Calculated properties

SnGe [P63mc], -0.5% uniaxial strain along [0001] by r²SCAN → lattice constant a 4.321 angstrom, c-axis length 7.083 angstrom, mass per unit volume 5.550 g/cm³, mean nearest-neighbor separation 2.647 angstrom, d_min(Ge–first shell) 2.647 angstrom, maximum first-shell Ge–neighbour separation r_max 2.655 angstrom
Ca2NaRbP2 [No. 99] by r²SCAN+D4 → mh* (harmonic average over directions) 0.815 m₀
ZnCd3Se4 [No. 160] by SevenNet-0 (machine-learned potential) → softest optical mode frequency at q = 0 (negative if unstable) 29.20 cm⁻¹
ZrV3 [Fm-3m] by LDA → near-Fermi-level density of states (DOS, window half-width ≈ 0.2 eV) 1.855 states/eV per atom, average Fermi velocity 3.292 10⁵ m/s
Cu2ScGaS4 [I-4] by LDA → theoretical bandgap 1.3 eV
CdGaAlSSe3 [P1], -2% biaxial strain in the (001) plane by TM (remark: doubtful: the cell isn't fully relaxed) → mean atomic volume 24 Å³/atom
TaAlW2 [Fm-3m] by r²SCAN → mean atomic volume 16 Å³/atom
GaInS3 [No. 36], +1.5% biaxial strain in the (010) plane by rVV10 → mean atomic volume 24 Å³/atom
Ag2BaSiS4 [No. 23] by GGA-PBEsol → mh* (harmonic average over directions) 0.403 m₀, Voigt–Reuss–Hill shear modulus 18.82 GPa, Young's modulus (Voigt–Reuss–Hill average) 50.11 GPa, VRH Poisson's ratio 0.332, longitudinal sound speed in the polycrystalline material 3.958 km s⁻¹
Ni3Ti [No. 221], on the lattice of TiRh3 by LDA → magnetic moment 0.0 μB per atom
B2 MnNi [No. 221], +4.5% uniaxial strain along [111] by HISS → magnetic moment 2.5 μB per atom
In3Ga4PAs6 [Cm] by GGA-PBEsol → bulk modulus K 64 GPa